compound  space group  case  method  remark  result
product complex for the gas-phase ligand-exchange reaction WF₆ + AlH(CH₃)₂ → WHF₅ + Al(CH₃)₂F  -  in the singlet electronic state  PW6B95-D3(BJ)//ωB97X-D3(BJ)  not checked against measurements  enthalpy relative to the separated reactants at 298 K -152.9 kJ mol⁻¹
3C-SiC  F-43m  B on C's site, 3C polytype, charge +1, spin 1, about C3v symmetry, nucleus: Si with 4 C at 1.88 to 1.89 Å, 3.64 Å from the atom with the most spin, mean of 3 alike  HSE06  the ground state is unsure; the isotropic part lacks core polarization  smallest-magnitude principal value of the ²⁹Si hyperfine tensor 3.63 MHz; middle principal silicon-29 HFC value by magnitude 4.02 MHz; silicon-29 hyperfine interaction along the principal axis of strongest coupling 4.07 MHz
orthorhombic CuS  Cmcm, no. 63  crystal structure from r²SCAN, cell edges a, b, c in order of increasing length  HSE06  -  ballistic-limit conductance per cross-sectional area, current crossing the (001) plane 0.142 ×10¹⁵ S/m²; ballistic-limit conductance per cross-sectional area, current crossing the (100) plane 0.427 ×10¹⁵ S/m²; ballistic-limit conductance per cross-sectional area, current crossing the (010) plane 0.417 ×10¹⁵ S/m²; ballistic-limit conductance per cross-sectional area, current crossing the (110) plane 0.418 ×10¹⁵ S/m²; ballistic-limit conductance per cross-sectional area, current crossing the (101) plane 0.417 ×10¹⁵ S/m²; ballistic-limit conductance per cross-sectional area, current crossing the (011) plane 0.391 ×10¹⁵ S/m²
wurtzite GaN:Zr with 6.25% cation-site substitution and 2.08% of cation sites vacant for charge compensation  -  zero external stress, random alloy modelled by one Ga₄₄Zr₃N₄₈ SQS, no domain walls  r2SCAN+rVV10  not checked against measurements  C11 328 GPa; C12 134 GPa; C13 100 GPa; C33 348 GPa; C44 86 GPa